Relaxed structures from a DFT study of P on In's site in InP (F-43m)

They can include metastable forms and reference structures, such as a clean host or a free molecule. Learned potentials proposed many of the starting structures, and made any amorphous part.

A periodic cell (In107P109), relaxed in HSE06:
216
Lattice="0 0 17.7201 0 17.7203 0 -17.7203 0 0" pbc="T T T"
In -11.843 5.877 0.002
In -14.767 8.854 0
In -8.859 8.859 0.002
In -17.706 11.799 0.014
In -11.806 11.806 0.008
In -5.877 11.843 0.002
In -14.741 14.74 0.025
In -8.854 14.767 0
In -11.799 17.706 0.014
P -16.957 16.957 0.764
P -16.318 1.3 1.402
P -4.414 1.508 1.432
P -1.508 4.414 1.432
P -1.3 16.318 1.402
P -10.331 1.478 1.477
P -13.347 4.371 1.459
P -7.381 4.43 1.472
P -16.248 7.379 1.473
P -10.349 7.367 1.468
P -4.43 7.381 1.472
P -13.284 10.326 1.478
P -7.366 10.349 1.468
P -1.478 10.331 1.477
P -16.23 13.266 1.49
P -10.326 13.284 1.478
P -4.371 13.347 1.459
P -13.266 16.23 1.49
P -7.379 16.248 1.473
In -2.911 0.069 2.892
In -11.82 2.947 2.946
In -0.069 2.911 2.892
In -5.894 2.951 2.936
In -14.779 5.889 2.941
In -8.86 5.903 2.948
In -2.951 5.894 2.936
In -5.903 8.86 2.948
In -2.947 11.82 2.946
In -5.889 14.779 2.941
In -8.854 0 2.954
In -11.811 8.847 2.955
In 0 8.854 2.954
In -14.755 11.794 2.965
In -8.847 11.811 2.955
In -17.696 14.74 2.98
In -11.794 14.755 2.965
In -14.741 17.696 2.98
P -13.28 1.475 4.441
P -7.372 1.477 4.421
P -1.47 1.47 4.448
P -16.261 4.371 4.374
P -10.342 4.425 4.421
P -4.429 4.429 4.424
P -13.298 7.365 4.422
P -7.385 7.385 4.423
P -1.477 7.372 4.421
P -16.242 10.326 4.436
P -10.334 10.334 4.427
P -4.425 10.342 4.421
P -13.284 13.284 4.436
P -7.365 13.298 4.422
P -1.475 13.28 4.441
P -10.326 16.242 4.436
P -4.371 16.261 4.374
P -16.23 16.23 4.454
In -14.775 2.947 5.9
In -8.859 2.948 5.898
In -2.959 2.959 5.909
In -17.718 5.877 5.877
In -11.816 5.899 5.904
In -5.907 5.907 5.899
In -14.766 8.847 5.909
In -8.859 8.859 5.905
In -2.948 8.859 5.898
In -17.712 11.806 5.915
In -11.808 11.808 5.912
In -5.899 11.816 5.904
In -14.755 14.755 5.926
In -8.847 14.766 5.909
In -2.947 14.775 5.9
In -17.706 17.706 5.921
In -11.806 17.712 5.915
In -5.877 17.718 5.877
P -16.243 1.478 7.39
P -10.335 1.476 7.385
P -4.428 1.475 7.38
P -13.299 4.425 7.379
P -7.389 4.432 7.374
P -1.475 4.428 7.38
P -16.252 7.366 7.372
P -10.342 7.383 7.379
P -4.432 7.389 7.374
P -13.293 10.334 7.386
P -7.383 10.342 7.379
P -1.476 10.335 7.385
P -16.242 13.284 7.395
P -10.334 13.294 7.386
P -4.425 13.299 7.379
P -13.284 16.242 7.395
P -1.478 16.243 7.39
P -7.366 16.252 7.372
In -14.767 0 8.866
In -2.951 0.005 8.866
In -11.822 2.948 8.861
In -5.914 2.954 8.852
In -0.005 2.951 8.866
In -14.773 5.903 8.86
In -8.864 5.907 8.856
In -2.954 5.914 8.852
In -17.718 8.859 8.861
In -11.815 8.859 8.862
In -5.907 8.864 8.856
In -14.766 11.811 8.874
In -8.859 11.815 8.862
In -2.948 11.822 8.861
In -11.811 14.766 8.874
In -5.903 14.773 8.86
In 0 14.767 8.866
In -8.859 17.718 8.861
P -13.299 1.477 10.349
P -7.386 1.477 10.335
P -1.481 1.481 10.344
P -16.248 4.43 10.339
P -10.346 4.432 10.331
P -4.439 4.439 10.321
P -13.298 7.384 10.336
P -7.39 7.39 10.33
P -1.477 7.386 10.335
P -10.342 10.342 10.337
P -4.432 10.346 10.331
P -7.385 13.298 10.336
P -1.477 13.299 10.349
P -16.248 16.248 10.341
P -4.43 16.248 10.339
P -16.252 10.349 10.354
P -13.298 13.298 10.355
P -10.349 16.252 10.354
In -5.903 0.008 11.818
In -0.002 0.002 11.823
In -14.784 2.951 11.826
In -8.868 2.954 11.807
In -2.969 2.968 11.81
In -11.821 5.907 11.813
In -5.913 5.913 11.807
In -0.009 5.902 11.818
In -14.773 8.86 11.818
In -8.864 8.864 11.813
In -2.954 8.868 11.807
In -17.718 11.843 11.843
In -11.816 11.816 11.821
In -5.907 11.821 11.813
In -14.779 14.779 11.832
In -8.86 14.773 11.818
In -2.951 14.784 11.826
In -11.843 17.718 11.843
P -16.288 1.508 13.306
P -10.34 1.475 13.292
P -4.436 1.49 13.284
P -13.296 4.429 13.291
P -7.399 4.439 13.281
P -1.49 4.436 13.284
P -16.248 7.381 13.29
P -10.346 7.389 13.288
P -4.439 7.399 13.281
P -13.299 10.342 13.295
P -7.389 10.346 13.288
P -1.475 10.34 13.292
P -16.261 13.347 13.349
P -10.342 13.299 13.295
P -4.429 13.296 13.291
P -7.381 16.248 13.29
P -13.347 16.261 13.349
P -1.508 16.288 13.306
In -8.854 0.005 14.769
In -14.828 0.069 14.809
In -2.897 0.131 14.824
In -0.131 2.896 14.824
In -11.811 2.959 14.761
In -5.91 2.968 14.752
In -14.784 5.894 14.769
In -8.868 5.914 14.766
In -2.969 5.91 14.752
In -11.822 8.859 14.772
In -5.914 8.868 14.766
In -0.005 8.854 14.769
In -14.775 11.82 14.773
In -8.859 11.822 14.772
In -2.959 11.811 14.761
In -11.82 14.775 14.773
In -5.894 14.784 14.769
In -0.069 14.828 14.809
P -7.376 1.481 16.239
P -16.288 4.414 16.212
P -10.34 4.428 16.246
P -4.436 4.436 16.23
P -13.299 7.372 16.243
P -7.386 7.386 16.243
P -1.481 7.376 16.239
P -16.243 10.331 16.243
P -10.335 10.335 16.244
P -4.428 10.34 16.246
P -13.28 13.28 16.245
P -7.372 13.299 16.243
P -10.331 16.243 16.243
P -4.414 16.288 16.212
P -13.272 1.47 16.25
P -1.47 13.272 16.25
P -1.336 1.336 16.384
P -16.318 16.318 16.42
In -2.897 2.896 17.589
In -5.897 0.002 17.718
In -14.828 2.911 17.651
In -8.854 2.952 17.715
In -5.903 5.902 17.712
In -0.002 5.897 17.718
In -2.951 8.854 17.715
In -2.911 14.828 17.651

A periodic cell (In107P109, charge +1, net moment 1 μB), relaxed in HSE06:
216
Lattice="0 0 17.7201 0 17.7203 0 -17.7203 0 0" pbc="T T T"
In -11.809 0.002 0.002
In -2.902 2.898 0.049
In -14.757 2.966 0.027
In -8.865 2.953 0
In -17.718 5.913 0.002
In -11.807 5.913 0.003
In -5.88 5.877 -0.002
In -14.767 8.856 0
In -11.842 11.84 -0.002
In -14.823 14.817 0.045
P -1.376 16.346 1.254
P -16.257 1.474 1.463
P -10.339 1.479 1.479
P -4.447 1.467 1.467
P -13.279 4.442 1.491
P -7.382 4.427 1.473
P -1.458 4.425 1.484
P -16.241 7.382 1.48
P -10.33 7.39 1.477
P -4.427 7.377 1.474
P -13.293 10.339 1.473
P -7.375 10.346 1.473
P -1.48 10.329 1.476
P -16.253 13.274 1.467
P -10.345 13.295 1.474
P -4.41 13.31 1.466
P -7.391 16.24 1.476
P -13.299 16.263 1.483
In -2.904 0.047 2.898
In -5.902 8.863 2.949
In -8.858 11.819 2.949
In -2.946 11.821 2.944
In -17.675 14.816 2.898
In -5.899 14.775 2.944
In -14.762 0.029 2.958
In -8.865 0.001 2.953
In -17.694 2.966 2.964
In -11.803 2.963 2.963
In -5.914 2.959 2.959
In -14.757 5.918 2.963
In -8.853 5.913 2.953
In -2.953 5.904 2.953
In -11.807 8.868 2.953
In 0 8.856 2.954
In -14.762 11.807 2.958
In -11.819 14.768 2.952
P -13.282 1.49 4.438
P -7.382 1.473 4.427
P -1.457 1.484 4.422
P -16.229 4.442 4.441
P -10.325 4.436 4.436
P -4.429 4.428 4.427
P -13.284 7.395 4.437
P -7.376 7.388 4.43
P -1.475 7.379 4.428
P -16.247 10.339 4.427
P -10.332 10.345 4.43
P -4.422 10.345 4.422
P -13.293 13.292 4.427
P -7.375 13.299 4.421
P -1.464 13.344 4.373
P -10.342 16.245 4.427
P -16.238 16.263 4.421
P -4.376 16.257 4.372
In -17.718 0.002 5.911
In -11.809 0.002 5.911
In -14.758 2.963 5.917
In -8.853 2.953 5.913
In -2.953 2.953 5.902
In -17.718 5.913 5.913
In -11.808 5.912 5.912
In -5.903 5.908 5.909
In -14.767 8.868 5.913
In -8.858 8.863 5.906
In -2.951 8.861 5.902
In -11.812 11.817 5.908
In -5.905 11.815 5.9
In -0.002 11.84 5.878
In -14.768 14.768 5.902
In -8.859 14.77 5.901
In -2.945 14.775 5.891
In -5.88 17.718 5.878
P -16.241 1.479 7.381
P -10.331 1.476 7.389
P -4.427 1.474 7.375
P -13.284 4.436 7.395
P -7.376 4.43 7.388
P -1.476 4.427 7.379
P -16.243 7.39 7.39
P -10.332 7.388 7.388
P -4.423 7.383 7.383
P -13.29 10.345 7.388
P -7.38 10.34 7.381
P -1.469 10.347 7.365
P -16.246 13.295 7.375
P -10.337 13.297 7.383
P -4.423 13.297 7.368
P -13.294 16.245 7.378
P -1.476 16.245 7.379
P -7.373 16.251 7.365
In -2.955 11.808 8.846
In -5.912 14.765 8.846
In -14.767 0.001 8.856
In -5.901 2.948 8.863
In -11.807 2.953 8.867
In 0 2.953 8.855
In -14.767 5.913 8.867
In -8.857 5.906 8.863
In -2.951 5.901 8.861
In -11.814 8.863 8.863
In -5.907 8.857 8.857
In -0.003 8.865 8.866
In -14.771 11.819 8.862
In -8.864 11.813 8.857
In -11.819 14.77 8.861
In -0.003 14.764 8.854
In -8.855 17.717 8.866
In -2.956 17.718 8.853
P -13.294 1.473 10.339
P -7.374 1.472 10.346
P -1.48 1.476 10.329
P -16.248 4.427 10.339
P -10.332 4.43 10.344
P -4.421 4.421 10.345
P -13.29 7.388 10.344
P -7.38 7.381 10.34
P -1.469 7.364 10.348
P -16.247 10.346 10.345
P -10.339 10.34 10.34
P -4.428 10.332 10.332
P -13.299 13.299 10.345
P -7.389 13.292 10.332
P -1.478 13.283 10.326
P -16.244 16.24 10.329
P -4.438 16.243 10.326
P -10.356 16.251 10.347
In -8.858 2.948 11.819
In -2.945 2.943 11.822
In -14.762 2.959 11.806
In -11.812 5.908 11.817
In -5.905 5.899 11.815
In -0.002 5.877 11.841
In -2.955 8.846 11.808
In -14.771 8.863 11.818
In -8.863 8.857 11.813
In -11.821 11.815 11.815
In -5.918 11.803 11.802
In -0.006 11.821 11.82
In -2.976 14.745 11.783
In -14.777 14.775 11.821
In -8.874 14.765 11.808
In -11.843 17.718 11.84
In -5.898 17.714 11.822
In -0.008 17.713 11.789
P -16.254 1.467 13.273
P -10.345 1.474 13.294
P -4.406 1.465 13.314
P -13.293 4.428 13.292
P -7.375 4.421 13.299
P -1.462 4.371 13.346
P -16.246 7.377 13.293
P -10.337 7.383 13.297
P -4.423 7.367 13.297
P -13.299 10.345 13.299
P -7.389 10.332 13.292
P -1.478 10.326 13.282
P -16.254 13.31 13.31
P -10.352 13.297 13.297
P -4.441 13.28 13.279
P -7.394 16.243 13.283
P -1.492 16.228 13.251
P -13.348 16.257 13.345
In -2.976 11.783 14.744
In -5.937 14.745 14.744
In -14.822 0.047 14.816
In -17.671 2.898 14.819
In -5.898 2.943 14.775
In -11.818 2.953 14.767
In -14.767 5.904 14.767
In -8.859 5.901 14.769
In -2.945 5.891 14.775
In -5.912 8.846 14.765
In -11.818 8.861 14.769
In -0.003 8.854 14.764
In -14.777 11.821 14.774
In -8.874 11.808 14.765
In -11.829 14.775 14.775
In -0.072 14.753 14.754
In -2.961 17.647 14.759
In -8.867 17.718 14.764
P -7.391 1.476 16.24
P -10.342 4.427 16.245
P -13.292 7.379 16.245
P -1.476 7.38 16.244
P -16.244 10.329 16.24
P -4.438 10.326 16.242
P -7.394 13.283 16.242
P -1.493 13.25 16.227
P -10.341 16.245 16.244
P -4.469 16.228 16.228
P -13.298 1.484 16.263
P -16.236 4.425 16.262
P -4.374 4.371 16.258
P -7.373 7.364 16.251
P -10.355 10.347 16.251
P -13.348 13.344 16.256
P -16.466 16.346 16.345
P -1.365 1.252 16.355
In -2.966 14.753 17.648
In -8.854 8.865 17.717
In -2.956 8.854 17.717
In -5.9 11.821 17.714
In -0.007 11.789 17.713
In -8.866 14.764 17.717
In -5.931 17.713 17.712
P -0.053 17.658 17.667

A periodic cell (In107P109, charge +2), relaxed in HSE06:
216
Lattice="0 0 17.7201 0 17.7203 0 -17.7203 0 0" pbc="T T T"
In -11.785 -0.001 0.001
In -5.936 0 0
P 0 0 0
In -8.86 2.957 0
In -11.836 5.885 -0.001
In -5.885 5.885 0.001
In 0 5.936 0
In -14.764 8.86 0
In -8.86 8.86 0.001
In -2.957 8.861 0
In -11.835 11.835 0.002
In -5.885 11.836 -0.001
In 0.001 11.785 0.001
In -8.86 14.764 0
In -2.93 2.93 0.064
In -14.79 14.79 0.066
P -16.417 1.302 1.303
P -1.302 16.417 1.303
P -10.332 1.479 1.479
P -4.451 1.475 1.474
P -13.339 4.381 1.468
P -7.383 4.43 1.474
P -1.475 4.451 1.474
P -16.241 7.388 1.479
P -10.349 7.371 1.469
P -4.43 7.383 1.474
P -13.29 10.337 1.474
P -7.37 10.35 1.469
P -1.478 10.332 1.479
P -16.245 13.269 1.475
P -10.337 13.29 1.474
P -4.381 13.339 1.468
P -13.268 16.245 1.475
P -7.388 16.241 1.479
In -2.93 0.066 2.93
In -11.82 2.947 2.947
In -0.066 2.93 2.93
In -14.774 5.9 2.947
In -2.946 11.82 2.946
In -17.654 14.79 2.93
In -5.9 14.774 2.947
In -14.79 17.654 2.931
In -8.86 0 2.957
In -5.922 2.967 2.967
In -8.864 5.908 2.952
In -2.967 5.922 2.967
In -11.812 8.856 2.952
In -5.908 8.864 2.952
In 0 8.86 2.957
In -14.753 11.797 2.968
In -8.855 11.812 2.952
In -11.797 14.753 2.968
P -13.339 1.468 4.381
P -7.383 1.474 4.43
P -16.252 4.381 4.381
P -10.345 4.423 4.423
P -4.432 4.432 4.432
P -13.297 7.375 4.423
P -7.384 7.384 4.426
P -1.474 7.383 4.43
P -16.246 10.337 4.43
P -10.335 10.336 4.427
P -4.423 10.345 4.423
P -13.287 13.287 4.433
P -7.375 13.297 4.423
P -1.468 13.339 4.381
P -10.337 16.246 4.43
P -4.381 16.252 4.381
P -1.474 1.474 4.451
P -16.245 16.245 4.452
In -11.835 -0.002 5.885
In -5.885 0.001 5.884
In 0.001 -0.001 5.935
In -14.774 2.947 5.901
In -8.864 2.952 5.908
In -2.967 2.967 5.922
In -11.815 5.905 5.905
In -5.912 5.912 5.912
In -0.001 5.885 5.884
In -14.768 8.856 5.908
In -8.86 8.86 5.908
In -2.952 8.864 5.908
In -17.718 11.835 5.885
In -11.808 11.808 5.912
In -5.905 11.815 5.905
In -14.753 14.753 5.923
In -8.855 14.768 5.908
In -2.946 14.774 5.901
P -16.241 1.479 7.388
P -10.35 1.469 7.371
P -4.43 1.474 7.382
P -13.297 4.423 7.375
P -7.385 4.427 7.384
P -1.474 4.43 7.382
P -16.251 7.371 7.371
P -10.339 7.382 7.381
P -4.427 7.385 7.384
P -13.293 10.336 7.385
P -7.381 10.339 7.381
P -1.469 10.35 7.371
P -16.246 13.29 7.383
P -10.335 13.294 7.385
P -4.423 13.298 7.375
P -13.29 16.246 7.383
P -1.478 16.241 7.388
P -7.37 16.251 7.371
In -14.764 0 8.86
In -8.86 -0.001 8.86
In -2.957 0 8.86
In -11.812 2.952 8.856
In -5.908 2.952 8.864
In 0 2.957 8.86
In -14.768 5.908 8.856
In -8.86 5.908 8.86
In -2.952 5.908 8.864
In -11.813 8.86 8.86
In -5.907 8.86 8.86
In 0.001 8.86 8.86
In -14.768 11.812 8.865
In -8.86 11.813 8.86
In -2.952 11.813 8.856
In -11.812 14.768 8.865
In -5.908 14.768 8.856
In 0 14.764 8.86
P -13.29 1.474 10.337
P -7.371 1.47 10.349
P -1.479 1.479 10.331
P -16.247 4.43 10.337
P -10.336 4.427 10.335
P -4.424 4.424 10.344
P -13.294 7.384 10.336
P -7.382 7.382 10.338
P -1.47 7.371 10.349
P -16.251 10.35 10.35
P -10.339 10.339 10.339
P -4.427 10.336 10.335
P -13.297 13.297 10.345
P -7.384 13.294 10.336
P -1.474 13.291 10.337
P -16.241 16.241 10.332
P -4.43 16.247 10.337
P -10.349 16.251 10.35
In -11.836 0.001 11.835
In -5.885 -0.001 11.835
In 0 0 11.784
In -2.947 2.947 11.819
In -14.754 2.967 11.798
In -8.856 2.952 11.812
In -11.809 5.912 11.808
In -5.906 5.906 11.815
In 0.001 5.885 11.835
In -14.768 8.864 11.812
In -8.86 8.86 11.813
In -2.952 8.857 11.812
In -11.815 11.815 11.815
In -5.912 11.809 11.808
In -0.001 11.836 11.835
In -14.774 14.774 11.82
In -8.864 14.768 11.812
In -2.967 14.754 11.798
P -16.247 1.475 13.269
P -10.338 1.474 13.29
P -4.382 1.469 13.338
P -13.288 4.432 13.288
P -7.376 4.424 13.296
P -1.469 4.382 13.338
P -16.247 7.383 13.29
P -10.336 7.385 13.293
P -4.424 7.376 13.296
P -13.297 10.345 13.297
P -7.385 10.336 13.293
P -1.474 10.338 13.29
P -16.252 13.339 13.339
P -10.345 13.297 13.297
P -4.432 13.288 13.288
P -7.383 16.247 13.29
P -1.475 16.247 13.269
P -13.339 16.252 13.339
In -8.861 0 14.763
In -14.791 0.066 14.79
In -17.656 2.931 14.79
In -5.901 2.948 14.773
In -11.798 2.967 14.753
In -14.754 5.922 14.753
In -8.856 5.908 14.768
In -2.947 5.901 14.773
In -11.812 8.864 14.768
In -5.908 8.857 14.768
In 0 8.861 14.763
In -14.774 11.82 14.774
In -8.864 11.813 14.768
In -2.967 11.798 14.753
In -11.82 14.774 14.774
In -5.922 14.754 14.753
In -0.066 14.791 14.79
In -2.93 17.656 14.79
P -13.269 1.474 16.246
P -7.389 1.479 16.241
P -10.338 4.43 16.246
P -16.247 4.451 16.245
P -13.29 7.383 16.246
P -1.479 7.389 16.241
P -16.241 10.332 16.242
P -4.43 10.338 16.246
P -7.383 13.291 16.246
P -1.474 13.269 16.246
P -10.332 16.241 16.242
P -4.451 16.247 16.245
P -4.382 4.382 16.251
P -7.371 7.371 16.25
P -10.35 10.35 16.251
P -13.339 13.339 16.252
P -1.303 1.303 16.417
P -16.417 16.417 16.418
In -14.791 2.93 17.654
In -2.93 14.791 17.654

A periodic cell (In107P109, charge +1, net moment 1 μB), relaxed in HSE06:
216
Lattice="0 0 17.7201 0 17.7203 0 -17.7203 0 0" pbc="T T T"
In -5.931 0.007 0.007
In -8.866 2.956 0.002
In -11.842 5.88 0.001
In -5.897 5.897 0.006
In -0.007 5.931 0.007
In -14.767 8.864 -0.001
In -8.854 8.854 0.003
In -2.955 8.866 0.002
In -5.88 11.842 0.001
In -8.864 14.767 -0.001
P -0.052 0.052 0.062
In -2.96 2.96 0.072
P -16.466 1.376 1.374
P -1.375 16.466 1.374
P -10.341 1.475 1.475
P -4.468 1.491 1.491
P -13.347 4.375 1.463
P -7.394 4.437 1.477
P -1.491 4.468 1.491
P -16.244 7.391 1.479
P -10.355 7.373 1.469
P -4.437 7.394 1.477
P -13.293 10.341 1.474
P -1.475 10.341 1.475
P -7.373 10.355 1.469
P -16.237 13.299 1.456
P -10.341 13.293 1.474
P -4.375 13.347 1.463
P -13.299 16.237 1.456
P -7.39 16.244 1.479
In -11.828 2.945 2.944
In -14.776 5.898 2.945
In -11.818 8.859 2.95
In -8.859 11.819 2.95
In -2.945 11.829 2.944
In -17.675 14.822 2.903
In -5.898 14.776 2.945
In -14.822 17.675 2.903
In -8.866 0.002 2.955
In -2.966 0.072 2.966
In -5.936 2.976 2.975
In -0.072 2.966 2.967
In -8.873 5.912 2.954
In -2.976 5.936 2.975
In -5.912 8.874 2.954
In -0.002 8.866 2.955
In -14.768 11.818 2.951
In -11.818 14.768 2.951
P -13.347 1.463 4.376
P -7.394 1.477 4.437
P -16.254 4.409 4.409
P -10.352 4.423 4.422
P -4.44 4.44 4.44
P -13.298 7.375 4.42
P -7.388 7.388 4.427
P -1.477 7.394 4.437
P -16.246 10.345 4.425
P -10.337 10.337 4.422
P -4.423 10.352 4.422
P -13.292 13.293 4.427
P -7.375 13.298 4.42
P -1.463 13.347 4.376
P -10.344 16.246 4.425
P -16.253 16.253 4.445
P -4.409 16.254 4.409
P -1.492 1.492 4.469
In -11.842 0.001 5.88
In -5.899 0.006 5.899
In -0.007 0.007 5.93
In -14.776 2.946 5.898
In -8.873 2.955 5.911
In -2.976 2.976 5.937
In -11.82 5.905 5.904
In -5.917 5.917 5.917
In -0.006 5.899 5.899
In -14.771 8.858 5.9
In -8.863 8.863 5.906
In -2.955 8.873 5.911
In -11.812 11.812 5.902
In -5.905 11.82 5.904
In -0.001 11.842 5.88
In -14.762 14.762 5.913
In -8.858 14.771 5.9
In -2.946 14.776 5.898
P -16.244 1.48 7.39
P -10.354 1.469 7.372
P -4.438 1.478 7.394
P -13.298 4.421 7.375
P -7.388 4.428 7.388
P -1.477 4.438 7.394
P -16.247 7.375 7.374
P -10.339 7.38 7.379
P -4.427 7.388 7.388
P -13.29 10.332 7.375
P -7.38 10.339 7.379
P -1.469 10.354 7.372
P -16.247 13.293 7.381
P -10.332 13.29 7.375
P -4.421 13.298 7.375
P -13.293 16.247 7.381
P -7.375 16.247 7.374
P -1.479 16.244 7.39
In -14.766 -0.001 8.863
In -8.854 0.002 8.854
In -2.956 0.002 8.865
In -11.818 2.951 8.858
In -5.912 2.955 8.874
In -0.002 2.956 8.865
In -14.771 5.902 8.857
In -8.863 5.907 8.863
In -2.955 5.912 8.874
In -11.813 8.857 8.857
In -5.907 8.863 8.863
In -0.002 8.854 8.854
In -14.766 11.807 8.852
In -8.857 11.813 8.856
In -2.951 11.818 8.858
In -11.807 14.766 8.852
In -5.902 14.771 8.857
In 0.001 14.766 8.863
P -13.292 1.475 10.34
P -1.476 1.476 10.339
P -16.246 4.427 10.343
P -10.336 4.423 10.337
P -13.29 7.376 10.331
P -7.379 7.38 10.339
P -16.243 10.33 10.329
P -10.332 10.332 10.332
P -4.423 10.336 10.337
P -13.283 13.283 10.324
P -7.376 13.29 10.331
P -1.475 13.292 10.34
P -16.24 16.24 10.337
P -10.33 16.243 10.329
P -4.427 16.246 10.343
P -7.372 1.469 10.355
P -4.423 4.423 10.352
P -1.469 7.372 10.355
In -5.879 0.001 11.842
In -2.944 2.944 11.828
In -14.766 2.953 11.815
In -8.858 2.951 11.819
In -11.811 5.903 11.811
In -5.905 5.905 11.82
In -0.001 5.879 11.842
In -14.767 8.853 11.807
In -8.857 8.857 11.813
In -2.951 8.858 11.818
In -17.717 11.807 11.807
In -11.808 11.808 11.808
In -5.903 11.811 11.811
In -14.757 14.757 11.802
In -8.852 14.767 11.807
In -2.953 14.766 11.815
In -17.718 17.718 11.806
In -11.807 17.717 11.807
P -16.236 1.458 13.294
P -10.341 1.475 13.292
P -4.374 1.462 13.348
P -13.292 4.428 13.292
P -7.374 4.421 13.299
P -1.462 4.374 13.348
P -16.247 7.381 13.293
P -10.331 7.376 13.29
P -4.421 7.374 13.299
P -13.284 10.325 13.284
P -7.375 10.332 13.29
P -1.475 10.341 13.292
P -16.229 13.279 13.278
P -10.325 13.284 13.284
P -4.428 13.292 13.292
P -13.279 16.229 13.278
P -7.381 16.247 13.293
P -1.458 16.236 13.294
In -8.864 -0.001 14.766
In -17.671 2.901 14.821
In -5.897 2.945 14.776
In -11.817 2.952 14.767
In -14.761 5.913 14.761
In -8.857 5.901 14.771
In -2.945 5.897 14.776
In -11.807 8.852 14.766
In -5.901 8.857 14.771
In 0.001 8.864 14.766
In -14.757 11.803 14.757
In -8.852 11.807 14.766
In -2.952 11.817 14.767
In -17.694 14.756 14.754
In -11.803 14.757 14.757
In -5.913 14.761 14.761
In -14.756 17.694 14.754
In -2.901 17.671 14.821
P -13.297 1.457 16.236
P -7.391 1.48 16.243
P -10.344 4.426 16.245
P -13.293 7.381 16.247
P -7.374 7.374 16.247
P -1.48 7.391 16.243
P -16.241 10.339 16.24
P -10.331 10.331 16.243
P -4.426 10.344 16.245
P -13.282 13.282 16.23
P -7.381 13.293 16.247
P -1.457 13.297 16.236
P -10.339 16.241 16.24
P -16.257 16.257 16.245
P -16.253 4.446 16.252
P -4.405 4.405 16.255
P -4.446 16.253 16.252
P -1.364 1.364 16.467
In -14.822 2.903 17.673
In -17.718 11.809 17.717
In -11.809 11.809 17.717
In -14.762 14.762 17.69
In -2.903 14.822 17.673
In -11.809 17.718 17.717
